SbP (P-3m1) by r²SCAN+D3(BJ) → a 3.718 angstrom, lattice parameter c 9.223 angstrom, mass per unit volume 4.593 g/cm^3, average nearest-neighbor distance 2.569 angstrom, average nearest-neighbor distance around Sb (CN = 3) 2.569 angstrom